Computed values

formula, space group, theory, remark, CsBaTeF–CsSrTeF mixing energy (P4/nmm endmembers as reference) [meV atom⁻¹]
Cs2BaSrTe2F2, "P4mm, no. 99", DFT-PBEsol, doubtful: the cell and its end members may not have kept one structure, 3.983